Calculated properties

At the transition-state theory on ωB97M-V//r2SCAN+rVV10 level, the reaction HfCl4 → HfCl3* + Cl* at a full inhibitor layer of hexafluoroacetylacetone (enol) (bound by Hhfac + OH* → C5HO2F6* + H2O; 2.5 per nm²), less one molecule per cell, on OH-terminated amorphous HfO2 (6.7 OH nm⁻²) (in-plane cell area 1.19 nm², pressure of the gas 10 Pa) (remark: not checked against measurements; one patch of a glass that a learned potential made; the product can fall back, so it assumes a further step that takes 1 s; the reference layer relaxed to a lower form; with estimated vibrations) shows a log10 of the net rate per site in s⁻¹, ignoring competing reactions (150 °C) of 3.3, a log10 of the net rate per site in s⁻¹, ignoring competing reactions (250 °C) of 2.7 and a log10 of the net rate per site in s⁻¹, ignoring competing reactions (350 °C) of 2.2.

At the transition-state theory on rev-vdW-DF2//r2SCAN+rVV10 level, the reaction Mo(CO)6 → Mo(CO)5* + CO* at a full inhibitor layer of pyrrole (bound by pyrrole → C4H4N* + ½ H2; 3.9 per nm²) on clean (100)-oriented TiN surface (in-plane cell area 1.78 nm², pressure of the gas 10 Pa) (remark: not checked against measurements; from a constrained structure, not a true saddle; the inhibitors move aside, over an unknown barrier; the product can fall back, so it assumes a further step that takes 1 s; with estimated vibrations) shows a log10 of the net rate per site in s⁻¹, ignoring competing reactions (150 °C) of -25.3, a log10 of the net rate per site in s⁻¹, ignoring competing reactions (250 °C) of -22.1 and a log10 of the net rate per site in s⁻¹, ignoring competing reactions (350 °C) of -21.1.

According to transition-state theory on rev-vdW-DF2//r2SCAN+rVV10, the reaction HfI4 → HfI3* + I* at a full inhibitor layer of butylphosphonic acid (bound by BuPO3H2 → PC4H10O3* + ½ H2; 5.4 per nm²), less one molecule per cell, on bare Cu(111) (1.48 nm² cell, gas at 10 Pa) (remark: not checked against measurements; a lower path may exist; from a constrained structure, not a true saddle; the inhibitors move aside, over an unknown barrier; the reference layer relaxed to a lower form; the top may be a constrained point on the way into the layer; with estimated vibrations) has a log10 of the net rate per site in s⁻¹, ignoring competing reactions (150 °C) of -29.4, a log10 of the net rate per site in s⁻¹, ignoring competing reactions (250 °C) of -24.2 and a log10 of the net rate per site in s⁻¹, ignoring competing reactions (350 °C) of -20.6.